According to r²SCAN+rVV10, the reaction Zn-O + HCl → Zn-Cl + H-O of one molecule with one Zn-O bond in a-InGaZnO$_4$ (in the reacted configuration of a chosen 1.95 Å Zn–O bond whose attacked Zn is bonded to 4 O and whose leaving O is bonded to 2 Zn and 2 In at 93°, 93° and 127° to it) (remark: a learned potential made the glass; other bonds change too; the molecule falls apart with no barrier; the attacked bond doesn't fully break) has a partial charge of the attacked zinc from Bader analysis of 1.31 e, a leaving O Bader charge of -1.28 e, a Bader charge on the Cl atom of the molecule of -0.65 e and a net atomic charge of the transferred H from Bader analysis of 0.61 e.